First-principles data

Compound & Symmetry & Method & Volume [Å³/atom] \\
\hline
Mo₂V & I4/mmm, tetragonal & r²SCAN & 14.8 \\
La2NpHfN4 & P2/m & r²SCAN & 15.4 \\
C₃N₂Nb₈ & C2/m, monoclinic & r²SCAN & 13.0 \\
S₅SnY₆ & C2/m, monoclinic & r²SCAN & 22.7 \\
CCo₃Sc & Pm3̄m, cubic & r²SCAN & 11.3 \\
YAu4GaAl2 & R-3m & r²SCAN & 18.8 \\
Y6RuGa2 & P-62m & r²SCAN & 25.7 \\
In₃O₈PbRb₃ & R3̄m, rhombohedral & r²SCAN & 16.6 \\
Cs₂K₂O₄Os & C2/m, monoclinic & r²SCAN & 22.1 \\
Cl₄Eu & C2/m, monoclinic & r²SCAN+rVV10 & 32.1 \\
NaNpO₆Ti & P3̄1c, trigonal & r²SCAN & 13.6 \\
Pt7InSb2 & I4/mmm & r²SCAN & 18.1 \\
Cs₂Cu₂Se₄Th & C2/m, monoclinic & r²SCAN+rVV10 & 28.2 \\
CsMgTbTe₃ & Cmcm, orthorhombic & r²SCAN+rVV10 & 37.2 \\
C₃Nb₄P & P6₃/mmc, hexagonal & r²SCAN & 12.4 \\
CdF₆K₂Ni & Fm3̄m, cubic & r²SCAN+U & 14.7 \\